Computed values

crystal  space group  system  theory  remark  result
thermal ALD of RuAl on Al/Ru-terminated RuAl(110) from Ru(tmm)(CO)3, then AlH(CH3)2  -  doses: 10 Pa for 2 s then 100 Pa for 10 s, with 5 s purges, tmm: trimethylenemethane  a mean-field microkinetic model on r2SCAN+rVV10//rev-vdW-DF2 (worse than guessing on published processes)  this model missed its lab check; the model has no sink for the precursor's carbon, so any that stays limits growth; the slab's lower magnetic state isn't used; no growth of RuAl, with solid C favoured; that may be false, as this functional puts deposition too far uphill  net Al growth per cycle at 100 °C 0.00 atoms/nm²; net Ru growth per cycle at 100 °C 0.00 atoms/nm²; net Al growth per cycle at 300 °C 0.00 atoms/nm²; net Ru growth per cycle at 300 °C 0.00 atoms/nm²; net Al growth per cycle at 400 °C 0.00 atoms/nm²; net Ru growth per cycle at 400 °C 0.00 atoms/nm²
TaP  I41md  suspended (112)-oriented film, 3.04 nm in thickness,, 28-atomic-layer slab, asymmetrically terminated, topmost layer Ta  PBEsol + non-self-consistent spin-orbit coupling on rescaled r2SCAN geometries  functionals differ widely on its moments  DOS at EF 0.256 states/(eV atom)
an antiparallel bilayer of CdCl2 on ZrSe2 in AbC BaC stacking  -  sites lettered from the bottom, anions in capitals, strained to a common lattice  HSE06-D3(BJ) on r2SCAN+rVV10 geometries  not checked against measurements  electrostatic potential of the top vacuum region relative to the bottom one 34.3 mV
the transition state of the gas-phase ligand exchange NbBr5 + SiH2Cl2 → NbHBr4 + SiHBrCl2  -  singlet path  ωB97X-D3(BJ)  -  distance between the Si and Br atoms of the bond being made 2.39 Å; Mayer bond index for the forming Si-Br bond 0.78